Simulation summary

| compound | symmetry | functional | E_f [eV/atom] |
|---|---|---|---|
| Li2Mg5Ni3O10 | P-1, triclinic | r²SCAN | -2.20 |